compound & system & functional & remark & average in-plane Young's modulus of the sheet [N/m] \\
\hline
InTe & sheet & PET-OMAD-S (machine-learned potential) & - & 40.70 \\
TlF & sheet & MACE-MPA-0 (machine-learned potential) & doubtful: it relaxed to a cell whose proportions differ from the given one's by over 8% & 15.13 \\
Ga2TeSe & sheet & vdW-DF-cx & - & 61.04 \\
InF & sheet & LDA & - & 20.81 \\
zinc(II) iodide & sheet & vdW-DF-C09 & - & 39.79 \\
UNI & sheet & PBEsol & - & 136.9 \\
zirconium disulphide & sheet & r2SCAN & - & 79.04 \\
CdI2 & sheet & r2SCAN & - & 24.35 \\
MoSSe & sheet & PET-MAD-S 1.6 (machine-learned potential) & - & 106.9 \\
zirconium(IV) selenide & sheet & PET-OMat-S (machine-learned potential) & - & 58.41 \\
WSeTe & sheet & WC & - & 108.4 \\
TiS2 & sheet & PBEsol & - & 80.57 \\
thorium nitride iodide & sheet & PBEsol & - & 127.7 \\